| Crystal | Symmetry | Functional | Magnetic moment [μB/atom] | lab value |
|---|---|---|---|---|
| Mn1 Mo1 Ti1 V1 | P4mm | r2SCAN | 0.00 | - |
| O6 Pu1 Ra2 Zn1 | Immm | r2SCAN+U | 0.00 | - |
| Ce3 Na3 Pu1 S8 | R3̄m | r2SCAN+rVV10 | 0.47 | - |
| Fe1 Ga1 Mn1 O4 | Imma | r2SCAN+U | 0.00 | Fe1 Ga1 Mn1 O4 (spinel, Fd-3m): saturation moment per atom = 0.0786 μB (slowly cooled) |
| Co1 Cu5 Pt4 | P1̄ | r2SCAN | 0.28 | - |
| Ir1 Na4 O4 | I4/m | r2SCAN | 0.00 | - |
| C1 Cl3 Gd3 | I4₁32 | r2SCAN | 0.01 | - |
| C9H12ClCuN5O6 | P-1 | r2SCAN+rVV10 | 0.00 | - |